Task: estimate the r2SCAN+rVV10 result for NaGdRe4O16·4H2O in P-4n2, tetragonal.
Answer: formation energy per atom -1.73 eV per atom

Q: What does r2SCAN give for OsInGa2 in P-421m?
A: The net magnetization is 0.00 Bohr magnetons per atom.